Calculated properties

crystal, case, functional, remark, initial-state Ga 1s core-level binding energy shift relative to the Ga average in the defect-free film [eV], initial-state Ga 1s core-level shift (CLS) from the same atom's binding energy in the pristine structure [eV]
amorphous phase of In-Ga-Zn-O with 1:4:1 cation stoichiometry, "Ga atom (bonded to 5 O; to 4 O without the defect; 2.50 Å from the defect) at an O vacancy (charge +2; the missing O was bonded to 3 In and 1 Ga; nearest metals In at 2.4 Å, In at 2.5 Å, In at 2.5 Å, Ga at 2.5 Å and Ga at 3.2 Å)", DFT (r2SCAN), "not checked against measurements; a learned potential made the glass; includes a lasting rearrangement of the glass; without the cell's charged background, about 0.2 eV higher per unit of positive charge; with the core hole its sign may differ", 0.38, 0.08
amorphous phase of In-Ga-Zn-O with 3:2:1 cation stoichiometry, "Ga atom (bonded to 5 O; 3.21 Å from the defect) at an O vacancy holding two H (charge +2; as one H on metal and a hydroxyl; the missing O was bonded to 2 In, 1 Ga and 1 Zn; nearest metals Zn at 1.8 Å, Ga at 1.9 Å, In at 2.8 Å, In at 2.8 Å and In at 3.2 Å)", DFT (r2SCAN), "not checked against measurements; a learned potential made the glass; without the cell's charged background, about 0.2 eV higher per unit of positive charge; with the core hole its sign may differ", 0.20, 0.19
amorphous Ga-Zn oxide (Ga:Zn = 1:1), "Ga atom (bonded to 4 O; 3.09 Å from the defect) at an O vacancy (charge 0; the missing O was bonded to 2 Ga and 1 Zn; nearest metals Zn at 1.4 Å, Ga at 1.7 Å, Ga at 3.0 Å, Ga at 3.1 Å and Ga at 3.4 Å)", DFT (r2SCAN), not checked against measurements; a learned potential made the glass; with the core hole its sign may differ, -0.29, -0.12
amorphous gallium-zinc oxide (5:1 Ga:Zn), "Ga atom (neighbours O at 1.80, 1.81 and 1.82 Å; H at 1.66 Å; nearest metal Ga at 3.06 Å; 1.66 Å from the defect) at an O vacancy holding one H (charge +1; as H on metal; the missing O was bonded to 3 Ga and 1 Zn; nearest metals Ga at 1.7 Å, Ga at 2.1 Å, Ga at 2.3 Å, Zn at 2.8 Å and Ga at 3.5 Å)", DFT (r2SCAN), "not checked against measurements; a learned potential made the glass; without the cell's charged background, about 0.2 eV higher per unit of positive charge; with the core hole its sign may differ", 0.43, 0.37
amorphous indium-gallium oxide (1:5 In:Ga), "Ga atom (with a share of the trapped electrons; neighbours O at 1.86, 1.90 and 1.98 Å; nearest metal Ga at 2.48 Å; 3.52 Å from the defect) at interstitial H (charge -1; as a hydroxyl; nearest metals Ga at 2.4 Å, Ga at 2.5 Å, In at 2.6 Å, Ga at 3.0 Å and Ga at 3.1 Å)", DFT (r2SCAN), "not checked against measurements; a learned potential made the glass; metals trap two of the electrons, and in HSE06 such forms are almost never as stable as charge +1; without the cell's charged background, about 0.2 eV higher per unit of positive charge; with the core hole its sign may differ", -0.12, -0.09
amorphous indium-gallium oxide (2:1 In:Ga), "Ga atom (bonded to 5 O; 3.72 Å from the defect) at an O vacancy with one H 2.8 Å away (charge -1; as H on metal; the missing O was bonded to 2 In and 2 Ga; the metals nearest to the vacant site are In at 1.8 Å, Ga at 1.9 Å, In at 2.2 Å, Ga at 2.5 Å and Ga at 3.6 Å)", DFT (r2SCAN), "not checked against measurements; a learned potential made the glass; metals trap two of the electrons, and in HSE06 such forms are almost never as stable as charge +1; includes a lasting rearrangement of the glass; without the cell's charged background, about 0.2 eV higher per unit of positive charge; with the core hole its sign may differ", 0.45, -0.03
amorphous InGaZnO₄ with a low mass density of 5.24 g cm⁻³, "Ga atom (bonded to 4 O; 3.69 Å from the defect) at interstitial H (charge +1; as a hydroxyl; nearest metals Zn at 2.5 Å, Zn at 2.6 Å, Ga at 3.3 Å, Zn at 3.4 Å and In at 3.4 Å)", DFT (r2SCAN), "not checked against measurements; a learned potential made the glass; includes a lasting rearrangement of the glass; without the cell's charged background, about 0.2 eV higher per unit of positive charge; with the core hole its sign may differ", -0.16, -0.07
amorphous Ga-Zn oxide (Ga:Zn = 1:2), "Ga atom (neighbours O at 1.82, 1.88 and 1.89 Å; H at 1.57 Å; nearest metal Zn at 3.15 Å; 1.57 Å from the defect) at interstitial H (charge -1; as H on metal; nearest metals Ga at 1.6 Å, Zn at 2.9 Å, Zn at 3.1 Å, Ga at 3.2 Å and Zn at 3.4 Å)", DFT (r2SCAN), "not checked against measurements; a learned potential made the glass; usually not the lowest form at this charge; without the cell's charged background, about 0.2 eV higher per unit of positive charge; with the core hole its sign may differ", -0.46, -0.69
amorphous phase of In-Ga-Zn-O with 1:2:1 cation stoichiometry, "Ga atom (bonded to 4 O; to 5 O without the defect; 2.31 Å from the defect) at an O vacancy with one H 2.4 Å away (charge -1; as H on metal; the missing O was bonded to 3 Ga; the metals nearest to the vacant site are Ga at 1.4 Å, Zn at 2.0 Å, Ga at 2.3 Å, Zn at 3.0 Å and Ga at 3.2 Å)", DFT (r2SCAN), "not checked against measurements; a learned potential made the glass; metals trap two of the electrons, and in HSE06 such forms are almost never as stable as charge +1; without the cell's charged background, about 0.2 eV higher per unit of positive charge; with the core hole its sign may differ", 0.10, 0.20
amorphous In-Ga oxide (In:Ga = 1:1), "Ga atom (bonded to 4 O; 2.80 Å from the defect) at an O vacancy (charge +2; the missing O was bonded to 1 In and 2 Ga; nearest metals In at 2.2 Å, Ga at 2.4 Å, Ga at 2.8 Å, In at 2.9 Å and In at 3.4 Å)", DFT (r2SCAN), "not checked against measurements; a learned potential made the glass; includes a lasting rearrangement of the glass; without the cell's charged background, about 0.2 eV higher per unit of positive charge; with the core hole its sign may differ", -0.16, -0.01
amorphous indium-gallium oxide (1:2 In:Ga), "Ga atom (neighbours O at 1.91, 1.93, 1.94, 2.03, 2.09 and 2.20 Å; nearest metal Ga at 2.78 Å; 3.76 Å from the defect) at an O vacancy (charge +2; the missing O was bonded to 3 Ga; nearest metals Ga at 1.9 Å, Ga at 2.2 Å, Ga at 2.6 Å, In at 2.8 Å and Ga at 3.1 Å)", DFT (r2SCAN), "not checked against measurements; a learned potential made the glass; includes a lasting rearrangement of the glass; without the cell's charged background, about 0.2 eV higher per unit of positive charge; with the core hole its sign may differ", -0.11, -0.39
amorphous indium-gallium oxide (3:1 In:Ga), "Ga atom (bonded to 4 O; to 5 O without the defect; 2.39 Å from the defect) at an O vacancy holding two H (charge +2; as one H on metal and a hydroxyl; the missing O was bonded to 2 In and 2 Ga; nearest metals Ga at 1.8 Å, In at 2.4 Å, Ga at 2.4 Å, In at 2.4 Å and Ga at 3.4 Å)", DFT (r2SCAN), "not checked against measurements; a learned potential made the glass; without the cell's charged background, about 0.2 eV higher per unit of positive charge; with the core hole its sign may differ", 0.60, 0.35